amorphous SiO2, one CH4 molecule, at one cell's bottleneck, in a ring of 8 Si and 8 O atoms, centred 2.02 Å from the nearest atom of the undisturbed glass, closest contact H to O 2.14 Å, at the transition state by r2SCAN+rVV10 (remark: a learned potential made the glass) => 7th highest harmonic frequency of the guest (host atoms fixed) 1360 1/cm, 8th highest harmonic frequency of the guest (host atoms fixed) 1330 1/cm, 9th highest harmonic frequency of the guest (host atoms fixed) 1320 1/cm, 10th highest harmonic frequency of the guest (host atoms fixed) 510 1/cm, 11th highest harmonic frequency of the guest (host atoms fixed) 420 1/cm, 12th highest harmonic frequency of the guest (host atoms fixed) 320 1/cm